DFT results

tetragonal Co2Si2Zr (#139), r2SCAN-relaxed structure / LAK + Boltzmann transport with a constant relaxation time (remark: the same calculation in r2SCAN missed its lab check on Hall coefficients for a constant mean free path) / ordinary Hall effect (OHE) coefficient in a weak a-axis magnetic field at 295 K (negative for electrons) 1.37 ×10⁻¹⁰ m³/C / R_H (ordinary, B → 0, B ∥ c, T = 295 K, negative if electron-like) 1.44 ×10⁻¹⁰ m³/C / directional mean of the ordinary Hall coefficient for ω_cτ ≪ 1 at 295 K (R_H < 0 for electrons) 1.39 ×10⁻¹⁰ m³/C
monoclinic C5Nb6 (#12), r2SCAN-optimized geometry with lattice parameters c < a < b / LAK + Boltzmann transport with a constant mean free path (remark: the same calculation in r2SCAN missed its lab check) / directional mean of the ordinary Hall coefficient for ω_cτ ≪ 1 at 295 K (R_H < 0 for electrons) -2.95 ×10⁻¹⁰ m³/C
D03 LaMg3 / PBEsol + Boltzmann transport with electron-phonon scattering (remark: the same calculation in r2SCAN missed its lab check on Hall coefficients for a constant mean free path) / normal Hall coefficient at 295 K (low field, negative for n-type conduction) -3.82 ×10⁻¹⁰ m³/C / Hall mobility limited by electron-phonon scattering at T = 295 K 19 cm²/Vs
orthorhombic Ag2O7Te2 (#74), relaxed using the r2SCAN functional, a the shortest axis and b the longest / PBEsol + Boltzmann transport with a constant mean free path (remark: the same calculation in r2SCAN missed its lab check; it has a gap, or nearly one, in some functional, so may be no metal; so anisotropic that a polycrystal's value can lie far from the mean) / ordinary Hall effect (OHE) coefficient in a weak a-axis magnetic field at 295 K (negative for electrons) -16.0 ×10⁻¹⁰ m³/C / ordinary Hall effect (OHE) coefficient in a weak b-axis magnetic field at 295 K (negative for electrons) 3.02 ×10⁻¹⁰ m³/C / R_H (ordinary, B → 0, B ∥ c, T = 295 K, negative if electron-like) -35.0 ×10⁻¹⁰ m³/C / directional mean of the ordinary Hall coefficient for ω_cτ ≪ 1 at 295 K (R_H < 0 for electrons) -16.0 ×10⁻¹⁰ m³/C
hexagonal CInTi2 (#194), r2SCAN-relaxed structure / HSE06 + Boltzmann transport with a constant relaxation time (remark: the same calculation in r2SCAN missed its lab check on Hall coefficients for a constant mean free path; the mean Hall coefficient's sign depends on the scattering that is assumed; so anisotropic that a polycrystal's value can lie far from the mean) / ordinary Hall effect (OHE) coefficient in a weak a-axis magnetic field at 295 K (negative for electrons) -7.57 ×10⁻¹⁰ m³/C / R_H (ordinary, B → 0, B ∥ c, T = 295 K, negative if electron-like) 1.35 ×10⁻¹⁰ m³/C / directional mean of the ordinary Hall coefficient for ω_cτ ≪ 1 at 295 K (R_H < 0 for electrons) -4.59 ×10⁻¹⁰ m³/C
rhombohedral Ir3MgSi7 (#167), r2SCAN-relaxed structure / r²SCAN + Boltzmann transport with a constant relaxation time (remark: this method missed its lab check on Hall coefficients for a constant mean free path) / ordinary Hall effect (OHE) coefficient in a weak a-axis magnetic field at 295 K (negative for electrons) 7.84 ×10⁻¹⁰ m³/C / R_H (ordinary, B → 0, B ∥ c, T = 295 K, negative if electron-like) 9.86 ×10⁻¹⁰ m³/C / directional mean of the ordinary Hall coefficient for ω_cτ ≪ 1 at 295 K (R_H < 0 for electrons) 8.51 ×10⁻¹⁰ m³/C
NbReSi (P-62m), r2SCAN structure / r²SCAN with spin–orbit coupling + Boltzmann transport with a constant relaxation time (remark: the same calculation in r2SCAN missed its lab check on Hall coefficients for a constant mean free path; so anisotropic that a polycrystal's value can lie far from the mean) / ordinary Hall effect (OHE) coefficient in a weak a-axis magnetic field at 295 K (negative for electrons) -3.43 ×10⁻¹⁰ m³/C / R_H (ordinary, B → 0, B ∥ c, T = 295 K, negative if electron-like) -4.58 ×10⁻¹⁰ m³/C / directional mean of the ordinary Hall coefficient for ω_cτ ≪ 1 at 295 K (R_H < 0 for electrons) -3.81 ×10⁻¹⁰ m³/C
cubic AlMg3Pt2 (#227), r2SCAN-relaxed structure / LAK + Boltzmann transport with a constant relaxation time (remark: the same calculation in r2SCAN missed its lab check on Hall coefficients for a constant mean free path) / normal Hall coefficient at 295 K (low field, negative for n-type conduction) -2.83 ×10⁻¹⁰ m³/C
cubic CaPb3 (#221), r2SCAN-relaxed structure / PBEsol + Boltzmann transport with a constant relaxation time (remark: the same calculation in r2SCAN missed its lab check on Hall coefficients for a constant mean free path; the lattice has imaginary phonons at 295 K in one or more functionals) / normal Hall coefficient at 295 K (low field, negative for n-type conduction) -7.38 ×10⁻¹⁰ m³/C
tetragonal Ge3PtSr (#107), r2SCAN-relaxed structure / r²SCAN with spin–orbit coupling + Boltzmann transport with a constant relaxation time (remark: the same calculation in r2SCAN missed its lab check on Hall coefficients for a constant mean free path) / ordinary Hall effect (OHE) coefficient in a weak a-axis magnetic field at 295 K (negative for electrons) 2.39 ×10⁻¹⁰ m³/C / R_H (ordinary, B → 0, B ∥ c, T = 295 K, negative if electron-like) 4.59 ×10⁻¹⁰ m³/C / directional mean of the ordinary Hall coefficient for ω_cτ ≪ 1 at 295 K (R_H < 0 for electrons) 3.12 ×10⁻¹⁰ m³/C
HfCoAs (Pnma), r2SCAN structure, axes b < a < c / LAK + Boltzmann transport with a constant relaxation time (remark: the same calculation in r2SCAN missed its lab check on Hall coefficients for a constant mean free path; its Fermi surface is small, so slight doping could change this greatly) / ordinary Hall effect (OHE) coefficient in a weak a-axis magnetic field at 295 K (negative for electrons) -314 ×10⁻¹⁰ m³/C / ordinary Hall effect (OHE) coefficient in a weak b-axis magnetic field at 295 K (negative for electrons) -4.61 ×10⁻¹⁰ m³/C / R_H (ordinary, B → 0, B ∥ c, T = 295 K, negative if electron-like) 178 ×10⁻¹⁰ m³/C / directional mean of the ordinary Hall coefficient for ω_cτ ≪ 1 at 295 K (R_H < 0 for electrons) -46.9 ×10⁻¹⁰ m³/C
cubic AuGeLi2 (#216) / RPBE + Boltzmann transport with electron-phonon scattering (remark: the same calculation in r2SCAN missed its lab check on Hall coefficients for a constant mean free path) / normal Hall coefficient at 295 K (low field, negative for n-type conduction) 2.05 ×10⁻¹⁰ m³/C / Hall mobility limited by electron-phonon scattering at T = 295 K 13 cm²/Vs